compound	symmetry	system	method	result
Mg4HfTiSe8	P2221	-	MACE-MPA-0+D3(BJ) (machine-learned potential)	lowest optical phonon frequency at Γ (imaginary shown as negative) 36.90 cm⁻¹
TiSiC₂	R3m	uniaxial [0001] strain of +1.6%	GW (G₀W₀@PBE)	calculated band gap 1.71 eV